[HSE06 hybrid DFT] TiTa4Mn5 intermetallic (space group P4/mmm): calculated band gap = 0.00 eV
[TASK] rubidium thallium terbium sulfide Rb2TlTb3S6 (space group C2/m): largest spin moment on one atom = 5.813 μB
[HSE12s] ScTi3Bi2P2 (space group P3m1): density of states within about 0.2 eV of the Fermi level = 0.488 states/eV per atom
[PET-OMat-S (machine-learned potential)] strontium tin hydride Sr3SnH2 (space group Cmcm): energy of formation = -0.59 eV per atom
[r²SCAN+rVV10] InB3P4 (space group P3m1): density of states within about 0.2 eV of the Fermi level = 0.160 states/eV per atom
[r2SCAN meta-GGA] Lu2O2Cl5 (space group Cmmm), constrained to the U2O2Cl5 lattice: calculated band gap = 0.00 eV
[DFT-LDA] cobalt platinum oxide CoPtO4 (space group I41md), without spin polarization (remark: doubtful: it includes the strain energy of another functional's geometry): energy relative to the ferromagnetic start = -51.27 meV per Co atom
[AM05] Ca3STe2 (space group P-3m1): elastic Debye temperature = 289.8 K
[r²SCANh] LiNbRuPb intermetallic (space group F-43m): volume = 16.1 Å³ per atom
[SevenNet-l3i5 (machine-learned potential)] Ir7Al (space group I4/mmm): shear modulus (Hill average) = 109.8 GPa, Young's modulus (Hill average) = 297.5 GPa, elastic constant C11 = 437.1 GPa, elastic constant C12 = 310.7 GPa, elastic constant C13 = 287.7 GPa, elastic constant C33 = 436.8 GPa
[PET-MAD-S 1.6 (machine-learned potential)] Ga5N4As (space group R3m): lowest optical phonon at the zone centre (negative if imaginary) = 60.41 cm⁻¹
[HSE06 hybrid DFT] chromium tantalum niobium carbide Cr2TaNbC4 (space group P2/m): energy of formation = -0.26 eV per atom